DFT results

Formula; Space group; System; Functional; Remark; Result; lab value
Al-Ga-Bi compound AlGaBi2; No. 115; -; DFT-PBEsol; doubtful; mean Fermi speed 6.197 10⁵ m/s; -
selenium; No. 221; +3.6% biaxial strain in the (001) plane; PBE+SOC; doubtful; "mean Fermi speed 13.07 10⁵ m/s; elastic strain energy 23.24 meV per atom"; -
Al-Cu compound AlCu; No. 129; -; DFT-PBEsol; doubtful; mean Fermi speed 9.087 10⁵ m/s; -
IrAl3; R-3m; -2.4% uniaxial strain along [1-100]; DFT-PBEsol; doubtful; mean Fermi speed 6.444 10⁵ m/s; -
L12 MnNi3; Pm-3m; -; DFT-PBE; doubtful; mean Fermi speed 2.389 10⁵ m/s; -
indium niobium oxide (InNbO2); No. 166; -; DFT-PBEsol; -; mean Fermi speed 5.194 10⁵ m/s; -
tantalum niobium carbide (TaNbC2); No. 123; -; DFT-PBEsol; -; mean Fermi speed 8.609 10⁵ m/s; -
LaVZn2; P4/mmm; -; DFT-r2SCAN; not the ground state; "mean Fermi speed 3.235 10⁵ m/s; spin polarisation near the Fermi level 10.64 %; highest spin magnetic moment among all atomic sites 2.305 μB"; -
silver; No. 225; -; DFT-r2SCAN; -; "mean Fermi speed 14.66 10⁵ m/s; Voigt–Reuss–Hill shear modulus 30.50 GPa; Hill-averaged Young's modulus 83.41 GPa; elastic constant C11 126.6 GPa; elastic constant C12 94.23 GPa; elastic constant C44 46.52 GPa"; shear modulus = 27 GPa (approximate), Young's modulus = 76 GPa (fcc, annealed), C11 = 124 GPa (A1, single crystal, 298 K, adiabatic), C12 = 93.7 GPa (single crystal, 300 K, adiabatic), C44 = 45.4 GPa (cubic, 298 K)
rock-salt silver(I) fluoride; No. 225; -; DFT-PBEsol; -; mean Fermi speed 2.041 10⁵ m/s; -
Ir3Pb; Pm-3m; -; DFT-r2SCAN; doubtful; mean Fermi speed 2.314 10⁵ m/s; -
B11 TiAg; No. 129; -; WC; doubtful; mean Fermi speed 2.555 10⁵ m/s; -
Ni-Fe compound Ni3Fe; No. 225; -; DFT (LDA); -; "mean Fermi speed 2.349 10⁵ m/s; highest spin magnetic moment among all atomic sites 2.749 μB"; Ni3Fe (Pm-3m): ordered moment = 3 μB (for Fe, ordered alloy, approximate value, neutron scattering)
Nb-Ag compound NbAg; No. 65; on the lattice of MoAg; PBEsol+SOC; doubtful; mean Fermi speed 5.852 10⁵ m/s; -
zirconium nitride; No. 194; -; DFT-r2SCAN; doubtful; mean Fermi speed 4.653 10⁵ m/s; -
Mn2SeTe; P-6m2; -1.2% uniaxial strain along [0001]; DFT-PBEsol; -; "mean Fermi speed 3.234 10⁵ m/s; highest spin magnetic moment among all atomic sites 3.652 μB; elastic strain energy 0.855 meV per atom; applied uniaxial stress (σ > 0 for tension) -0.892 GPa"; -